Task: estimate the r2SCAN meta-GGA result for a Ga atom (bonded to 4 O at 1.81 to 1.89 Å) in a-InGaZnO$_{4}$ obtained at a quenching rate of 3 K ps⁻¹ (quenched, defect-free, sample ID 4) (remark: such values missed their lab check; a learned potential made the glass).
Answer: quadrupole coupling C_Q of ⁷¹Ga 14.5 MHz and field-gradient asymmetry η 0.87